Calculated properties

* CaCu<sub>2</sub>Al (R-3m): PBEsol density of states within about 0.2 eV of the Fermi energy 0.449 states/eV per atom, ⟨v<sub>F</sub>⟩ 7.278 10⁵ m/s, G<sub>Hill</sub> 34.58 GPa, VRH Young's modulus 87.24 GPa, C<sub>11</sub> 164.4 GPa, C<sub>12</sub> 53.00 GPa
* Rb<sub>3</sub>NbCO<sub>8</sub> (Cm): HSE06 volume 18.0 A^3/atom
* Hf<sub>3</sub>Ga<sub>2</sub> (P4/mbm): r2SCAN incompressibility 129 GPa
* Ta<sub>4</sub>Au (Fmmm), -0.8% (001) biaxial strain: PBEsol volume 17.3 A^3/atom
* Na<sub>2</sub>InBS<sub>4</sub> (I-4): HSE06 theoretical bandgap energy 3.69 eV
* Ir2Ga5 (C2/c), -2% uniaxial strain along [010]: HSE06 theoretical bandgap energy 0.00 eV
* CeK2F6 (P-62m, No. 189): PBEsol theoretical bandgap energy 2.37 eV
* HZO (Pmmn): LAK (remark: doubtful: it includes the strain energy of another functional's geometry) heat of formation -3.85 eV/atom
* K2AgAuTe2 (C2/m): LDA heat of formation -0.51 eV/atom
* InGa2AlP4 (P-42m): r2SCAN Debye temperature (elastic) 422.6 K
* C<sub>16</sub>H<sub>6</sub>N<sub>4</sub>O<sub>4</sub> (P2<sub>1</sub>), under 6 GPa pressure: LDA theoretical bandgap energy 1.02 eV
* Hf3ZrO8 (R-3m): PBEsol effective mass of electrons 1.02 m_0